DFT results

Calculations on MnB<sub>4</sub> in Immm (shear strain of +4.5% between the [001] and [100] directions) with DFT-PBEsol yield a net moment of 0.11 μB per atom.